r²SCAN+rVV10 run on α-cristobalite SiO2(101) with 4.9 NH2 per nm², etch step (*O)3Si(NH2) + HF(g) + HF(g) → (*O)3SiF + HF(g) + NH3(g) (HF replacing NH2, with a second HF as the proton's relay), computational cell spanning 1.63 nm² in the surface plane (remark: the surface is metastable, as it has a lower form) finished: theoretical thin-slab bandgap (before the etch step, surface states included) = 5.43 eV, theoretical thin-slab E_gap incl. surface states after reaction and desorption of any volatile product = 5.26 eV